compound & space group & system & method & result \\
\hline
Sr$_6$(BP$_4$O$_{16}$)(PO$_4$) & No. 120 & temperature: 300 K & r²SCAN & four phonon percent of heat carrying phonons scattering 20 \\
strontium monofluorophosphate & No. 14 & temperature: 600 K & r²SCAN & four phonon percent of heat carrying phonons scattering 16; tunnelling percent of conductivity 32 \\